IrF5* → IrF4* + F* on Ir(111) by harmonic transition-state theory on RPBE//rev-vdW-DF2 (remark: further bonds break past the saddle) => log10(kf/s⁻¹) at 200 °C 8.4, log10(kf/s⁻¹) at 300 °C 9.2, log10(kf/s⁻¹) at 400 °C 9.8, log10(k_rev/s⁻¹) at 300 °C, per site at unit coverages 5.0